Simulation summary

[transition-state theory on HSE06-D3(BJ)//r2SCAN+rVV10] Si(111), with one H on each top Si atom, etch step Cl2(g) → Cl (on a further Si) + Cl (on its neighbour Si), with the surface's Si-Si and Si-Si and Si-H parted (the first reaction of Cl2 near the Si-Si back bond of (*Si)3SiH), 1.15 nm² cell (remark: r2SCAN+rVV10 missed its lab check on barriers; another bond may react more easily; its electronic state is in doubt): log10 of the rate of crossing the barrier in s⁻¹ (from the gas at 1 Torr, per free site, 25 °C) = -8.6, log10 of the rate of crossing the barrier in s⁻¹ (from the gas at 1 Torr, per free site, 250 °C) = -3.9, log10 of the rate of crossing the barrier in s⁻¹ (from the gas at 1 Torr, per free site, 600 °C) = -1.2, log10 of the rate constant of crossing the barrier in s⁻¹ (from the adsorbed state, 25 °C) = -2.1, log10 of the rate constant of crossing the barrier in s⁻¹ (from the adsorbed state, 250 °C) = 4.0
[transition-state theory on RPBE//r2SCAN+rVV10] α-cristobalite SiO2(101) with 4.9 single silanols per nm², etch step (*O)2SiF2 + HCl(g) → (*O)SiClF2 + *OH (HCl breaking the Si-O back bond; once the site has reacted with 1 HF), 1.63 nm² cell (remark: r2SCAN+rVV10 missed its lab check on barriers): log10 of the rate of crossing the barrier in s⁻¹ (from the gas at 1 Torr, per free site, 25 °C) = -23.2, log10 of the rate of crossing the barrier in s⁻¹ (from the gas at 1 Torr, per free site, 250 °C) = -12.3, log10 of the rate of crossing the barrier in s⁻¹ (from the gas at 1 Torr, per free site, 600 °C) = -6.5, log10 of the rate constant of crossing the barrier in s⁻¹ (from the adsorbed state, 25 °C) = -15.5
[transition-state theory on RPBE//r2SCAN+rVV10] clean Ge(001)-2×1, with its top layer of Si, reaction SiH4(g) → SiH3* + H* (dissociative adsorption) at the two atoms of one dimer (bare Si and bare Si), 2.56 nm² cell (remark: r2SCAN+rVV10 missed its lab check on barriers): log10 of the rate of crossing the barrier in s⁻¹ (from the gas at 1 Torr, per free site, 300 °C) = -0.4, log10 of the rate of crossing the barrier in s⁻¹ (from the gas at 1 Torr, per free site, 400 °C) = 0.1, log10 of the rate of crossing the barrier in s⁻¹ (from the gas at 1 Torr, per free site, 500 °C) = 0.5